Simulation summary

When a (100)-oriented surface of Al₃Ti₂Zn in Cmmm (3.8 Å film) is calculated with PBEsol, the N(E) within ~0.2 eV of EF is 1.310 states/eV per atom. When a (001)-oriented surface of CoFe₅Hf₆ in Immm (19.8 Å film) is calculated with PBEsol, the N(E) within ~0.2 eV of EF is 0.693 states/eV per atom, the spin polarisation near the Fermi level is 1.74 % and the largest atomic spin magnetic moment is 0.583 μ_B. When the (11-20) surface of AuSnAs in P3m1 (9.8 Å film) is calculated with r2SCAN+SOC, the N(E) within ~0.2 eV of EF is 0.532 states/eV per atom. When the (110) surface of Li2CdGe in Fm-3m (6.7 Å film) is calculated with r2SCAN+rVV10, the N(E) within ~0.2 eV of EF is 0.395 states/eV per atom.